DFT results

triclinic Li4O4Rh (P-1) / r2SCAN / net magnetic moment 0.11 μB/atom
hexagonal As3Ti5 (P6_3/mcm) / r2SCAN / net magnetic moment 0.18 μB/atom
CoNi3As2 (Ibam) / r2SCAN / nearest neighbours (Ni–As) 2.28 Å / nearest neighbours (Co–As) 2.32 Å
Hf6FeZn5 (Immm) / r2SCAN / nearest neighbours (Hf–Fe) 2.77 Å / nearest neighbours (Hf–Zn) 2.80 Å
C6H8N2O4 (P21/c) / r²SCAN+rVV10 / mean Bader charge (C) 0.93 e / mean Bader charge (H) 0.25 e / mean Bader charge (O) -1.24 e / mean Bader charge (N) -1.31 e
triclinic InSe4Sr2 (P-1) / r²SCAN+rVV10 / formation energy -1.58 eV/atom
triclinic Ca2CoO6Pt (P-1) / r²SCAN+U / volume 11.4 Å³/atom
rock salt OZn (Fm-3m) / r²SCAN+SOC / valence spin splitting 0.00 meV / valence spin splitting coefficient α 0.00 eV Å / conduction spin splitting 0.00 meV / conduction spin splitting coefficient α 0.00 eV Å
rhombohedral O6PoRb6 (R-3) / r2SCAN / energy above hull 0.0 meV/atom / cohesive energy 3.14 eV/atom / density 4.89 g/cm³ / formation energy with spin-orbit coupling -1.264 eV/atom
tetragonal Ge4NiPd3Y2 (P-4m2) / r2SCAN / permittivity at 633 nm (ε1) -6.2 / permittivity at 633 nm (ε2) 11
orthorhombic Ni4Y3 (Cmcm) / r2SCAN / colour CIELAB (L*) 80 / colour CIELAB (a*) 0.00 / colour CIELAB (b*) 2 / colour CIELAB (C*) 2
orthorhombic Ag2BaMg (Pmmn) / r2SCAN / absorption of a small sphere in water (400 to 700 nm) 42 μm²/μm³ / absorption of a small sphere in water (700 to 1350 nm) 4.6 μm²/μm³
orthorhombic C2Cl5Pu4 (Immm) / r2SCAN / volume 22.5 Å³/atom
orthorhombic RhSr5 (Pmma) / r2SCAN / field gradient Vzz (Rh) 2.52 ×10²¹ V/m² / field gradient's asymmetry (Rh) 0.16
BaVO3 (P1) / r²SCAN+U / bulk over shear modulus 1.71 / longitudinal sound speed 5.98 km/s / transverse sound speed 3.43 km/s / mean sound speed 3.81 km/s / Debye temperature 482 K / minimum lattice thermal conductivity 1.3 W/(m K)
monoclinic Hf4SrTe8 (C2/m) / r²SCAN+rVV10 / volume 33.6 Å³/atom
hexagonal Ge3MoY (P6_3/mmc) / r2SCAN / bulk modulus 123 GPa
tetragonal GaMg3Rh4 (P4/mmm) / r2SCAN / electrons per atom (filled shells, Rh 4d) 8.7 / band centre from the Fermi level (filled shells, Rh 4d) -1.95 eV / electrons per atom (filled shells, Ga 4s) 1.2 / band centre from the Fermi level (filled shells, Ga 4s) -6.92 eV / electrons per atom (filled shells, Ga 4p) 2.4 / band centre from the Fermi level (filled shells, Ga 4p) -3.38 eV
NaAl(PO4)F (C2/c) / r2SCAN / bulk modulus 119 GPa
tetragonal Ga2Ru2Y (I4/mmm) / r2SCAN / colour CIELAB (L*) 81 / colour CIELAB (a*) -1 / colour CIELAB (b*) 2 / colour CIELAB (C*) 2
La3Rh2Ir7 (R-3m) / r2SCAN / theoretical band gap 0.00 eV
YRh2Zn4 (P42/mnm) / r2SCAN / volume 16.2 Å³/atom
rhombohedral ClO3Rb (R3m) / HSE06 / theoretical least direct gap 6.88 eV / theoretical band gap with spin-orbit coupling 6.87 eV
orthorhombic ScTi (Pbcm) / r2SCAN / field gradient Vzz (Sc) -2.10 ×10²¹ V/m² / field gradient's asymmetry (Sc) 0.40 / quadrupole coupling size (Sc) 11.2 MHz / highest NQR line (Sc) 2.35 MHz / field gradient Vzz (Ti) 3.22 ×10²¹ V/m² / field gradient's asymmetry (Ti) 0.31